{"compound": "ScInTe₂", "space_group": "P-3m1", "method": "HSE06", "remark": "doubtful: it includes the strain energy of another functional's geometry", "formation energy [eV per atom]": -1.0}
{"compound": "Hf₃TiFe₄", "space_group": "P4/mmm", "method": "PBEsol", "formation energy [eV per atom]": -0.4}
{"compound": "Ti₂Pt₃Ni₃", "space_group": "Pmmm", "method": "LDA", "remark": "doubtful: it includes the strain energy of another functional's geometry", "formation energy [eV per atom]": -0.7}
{"compound": "PdGeS₄", "space_group": "P2/m", "method": "rev-vdW-DF2", "formation energy [eV per atom]": -0.4}